Calculated properties

When BaMnF4 in #36 is calculated with BEEF-vdW, the elastic constant C33 is 68.2 GPa, the elastic constant C44 is 13.6 GPa and the elastic constant C66 is 18.9 GPa. We ran DFT (PBEsol) on alpha-Mn2SiO4 and found that its elastic constant C33 is 241 GPa, its elastic constant C44 is 39.6 GPa and its elastic constant C66 is 29.7 GPa. We ran PBE0 on rock-salt NbC in #225 and found that its elastic constant C33 is 755 GPa, its elastic constant C44 is 194 GPa and its elastic constant C66 is 194 GPa. When NbC (Fm-3m) is measured, the C44 is 150 GPa (rock salt, single crystal). When NdB6 in #221 is calculated with PBE0, the elastic constant C33 is 489 GPa, the elastic constant C44 is 65.3 GPa and the elastic constant C66 is 65.3 GPa. In experiments on it, the C44 is 59 GPa (single crystal, 200 K, ultrasonic).